Computed values

According to GGA-PBEsol, Cd2YNbO6 [Fm-3m] has a lowest optical phonon at the zone centre (negative if imaginary) of -312.4 cm⁻¹.
According to GGA-PBEsol, Al2Co [P-3m1, No. 164] has a lowest optical phonon at the zone centre (negative if imaginary) of 173.8 cm⁻¹.
According to GGA-PBE, Nb3TaN4 [Pmm2, No. 25] has a lowest optical phonon at the zone centre (negative if imaginary) of 123.1 cm⁻¹.
At the GGA-PBE level, ZrNbN2 [P-6m2] (+1.5% uniaxial strain along [11-20]) shows a lowest optical phonon at the zone centre (negative if imaginary) of 147.1 cm⁻¹.